Computed values

When FeGa2 (Fm-3m, No. 225) is calculated with HSEsol (remark: not the ground state; doubtful), the speed of sound (shear waves, polycrystal) is 2.501 km/s and the θD from elastic constants is 344.5 K.
When MgCuPdAu (Pmmm) is calculated with hybrid DFT (HSE06), the speed of sound (shear waves, polycrystal) is 2.228 km/s and the θD from elastic constants is 299.9 K.
When CdHg2ZnTe3S (Pm, No. 6) is calculated with DFT (PBEsol), the speed of sound (shear waves, polycrystal) is 1.500 km/s and the θD from elastic constants is 161.1 K.
When Au4Sn3GeAs4 (P1, No. 1) is calculated with DFT (PBEsol), the speed of sound (shear waves, polycrystal) is 1.730 km/s and the θD from elastic constants is 201.2 K.
We ran DFT (PBEsol) on TaW2Ti (Imm2, No. 44) and found that its speed of sound (shear waves, polycrystal) is 2.307 km/s and its θD from elastic constants is 305.1 K.
When CuAlSeS (Pm, No. 6) is calculated with DFT (PBEsol), the speed of sound (shear waves, polycrystal) is 1.407 km/s and the θD from elastic constants is 162.8 K.
We ran DFT (PBEsol) on MgZnCdSe3 (P1) and found that its speed of sound (shear waves, polycrystal) is 1.968 km/s and its θD from elastic constants is 223.9 K.
When Cs2BrClF4 (P2/m, No. 10) is calculated with PET-MAD-S 1.6 (machine-learned potential), the speed of sound (shear waves, polycrystal) is 1.372 km/s and the θD from elastic constants is 151.5 K.